crystal	system	theory	remark	emission FWHM at 0 K for hole capture in charge state -1 [eV]
monoclinic hafnium(IV) oxide	Tc atom occupying a Hf lattice site, net spin 3 μB at charge 0 and 2 μB at charge -1	HSE06	the host also self-traps holes; such values missed their lab check	0.53